DFT results

When a free-standing (001) film of 6 cation layers cut from antipolar orthorhombic (Pbca) HfO2 (indexed on a 10.0 × 5.2 × 5.0 Å cell, bare, doped with 2 Gd for Hf and 1 O vacancy per 52 Å² cell, dopants in the second cation layer) is calculated with r2SCAN+rVV10 (remark: not checked against measurements; includes a move of the O vacancy to the surface), the ECN_av(Gd) is 6.8, the mean Gd bond distance is 2.301 angstrom, the mean Bader charge qB of gadolinium is 2.09 e, the Gd–Gd nearest-neighbour separation is 5.82 angstrom, the distance from the O vacancy to the nearest Gd atom is 3.99 angstrom and the average bond vector change in regions remote from the dopants is 0.03 angstrom.